{"formula": "NiRb3O2", "sg": "#136", "case": "spins alternating (001) planes", "xc": "DFT (LDA)", "density of states within about 0.4 eV of the Fermi level [states/eV per atom]": 0.484, "largest spin moment on one atom [μB]": 0.738}
{"formula": "SnNi12Si3", "sg": "#123", "xc": "optB86b-vdW", "density of states within about 0.4 eV of the Fermi level [states/eV per atom]": 0.659}
{"formula": "Sb2AsTe", "sg": "#12", "case": "+4.5% shear strain between [010] and [100]", "xc": "hybrid DFT (HSE06)", "density of states within about 0.4 eV of the Fermi level [states/eV per atom]": 0.492, "energy relative to the unstrained cell [meV/atom]": 3.969, "shear stress [GPa]": 0.907}
{"formula": "Sn4Pt5Ag3Zr4", "sg": "#215", "xc": "DFT (r2SCAN)", "density of states within about 0.4 eV of the Fermi level [states/eV per atom]": 0.361}
{"formula": "Ni4PdPt2", "sg": "#12", "case": "no spin", "xc": "DFT (LDA)", "density of states within about 0.4 eV of the Fermi level [states/eV per atom]": 2.043}
{"formula": "In2Nb3Hf", "sg": "#1", "case": "-3% biaxial strain in the (001) plane", "xc": "DFT (r2SCAN)", "density of states within about 0.4 eV of the Fermi level [states/eV per atom]": 0.692, "energy relative to the unstrained cell [meV/atom]": 26.01, "mean in-plane stress, positive in tension [GPa]": -7.461}
{"formula": "B2Al5As4Bi3", "sg": "#160", "xc": "OFR2", "density of states within about 0.4 eV of the Fermi level [states/eV per atom]": 0.120}
{"formula": "SnNiMn", "sg": "#63", "xc": "hybrid DFT (HSE06)", "density of states within about 0.4 eV of the Fermi level [states/eV per atom]": 0.296, "spin polarisation near the Fermi level [%]": -7.40, "largest spin moment on one atom [μB]": 4.310}
{"formula": "Ga8CoLa2", "sg": "#123", "case": "-1% uniaxial strain along [100]", "xc": "DFT (LDA)", "density of states within about 0.4 eV of the Fermi level [states/eV per atom]": 0.429}
{"formula": "InB6N4As3", "sg": "Imm2", "case": "-2.4% biaxial strain in the (010) plane, other dimensions held", "xc": "MS1", "density of states within about 0.4 eV of the Fermi level [states/eV per atom]": 0.056}
{"formula": "MoWC", "sg": "#29", "xc": "DFT (r2SCAN)", "density of states within about 0.4 eV of the Fermi level [states/eV per atom]": 0.505}
{"formula": "Au9MnNb2", "sg": "#123", "xc": "DFT-PBEsol", "remark": "doubtful", "density of states within about 0.4 eV of the Fermi level [states/eV per atom]": 1.153}
{"formula": "Rh2Ni6La4SiGe7", "sg": "#121", "xc": "DFT (r2SCAN)", "density of states within about 0.4 eV of the Fermi level [states/eV per atom]": 0.581, "shear modulus (Hill average) [GPa]": 50.89, "Young's modulus (Hill average) [GPa]": 134.4, "elastic constant C11 [GPa]": 156.8, "elastic constant C12 [GPa]": 112.1, "elastic constant C13 [GPa]": 102.0}
{"formula": "Zn2Ag3Cu3Ba8", "sg": "#1", "xc": "DFT-PBEsol", "density of states within about 0.4 eV of the Fermi level [states/eV per atom]": 0.779}
{"formula": "In2Co", "sg": "#70", "xc": "vdW-DF2", "density of states within about 0.4 eV of the Fermi level [states/eV per atom]": 0.920}
{"formula": "Nb2WHfO8", "sg": "Cmmm", "xc": "DFT (r2SCAN)", "density of states within about 0.4 eV of the Fermi level [states/eV per atom]": 0.404, "shear modulus (Hill average) [GPa]": 103.0, "Young's modulus (Hill average) [GPa]": 272.5, "Poisson's ratio (Hill average)": 0.322, "longitudinal speed of sound in a polycrystal [km/s]": 7.062, "transverse speed of sound in a polycrystal [km/s]": 3.618}
{"formula": "Bi4SeS", "sg": "P-3m1", "xc": "r²SCAN+rVV10", "density of states within about 0.4 eV of the Fermi level [states/eV per atom]": 0.451}
{"formula": "In6NiCuPd4", "sg": "#139", "xc": "DFT (r2SCAN)", "density of states within about 0.4 eV of the Fermi level [states/eV per atom]": 0.283, "shear modulus (Hill average) [GPa]": 33.81, "Young's modulus (Hill average) [GPa]": 93.17, "elastic constant C11 [GPa]": 187.3, "elastic constant C12 [GPa]": 73.32, "elastic constant C13 [GPa]": 118.6}
{"formula": "CoScC", "sg": "#131", "case": "spins alternating (100) planes", "xc": "DFT (r2SCAN)", "density of states within about 0.4 eV of the Fermi level [states/eV per atom]": 0.431}
{"formula": "NiCoSi2", "sg": "#31", "xc": "DFT-PBEsol", "density of states within about 0.4 eV of the Fermi level [states/eV per atom]": 0.421}
{"formula": "Sc8AsP3Sb4", "sg": "I4/mmm", "xc": "r²SCAN+SOC", "density of states within about 0.4 eV of the Fermi level [states/eV per atom]": 0.132}
{"formula": "Nb2ScYSi2", "sg": "#46", "xc": "hybrid DFT (HSE06)", "density of states within about 0.4 eV of the Fermi level [states/eV per atom]": 0.626}
{"formula": "GaPdZrLi", "sg": "#215", "xc": "hybrid DFT (HSE06)", "density of states within about 0.4 eV of the Fermi level [states/eV per atom]": 0.185}
{"formula": "CdPbAs2", "sg": "Amm2", "xc": "SG4", "density of states within about 0.4 eV of the Fermi level [states/eV per atom]": 0.268}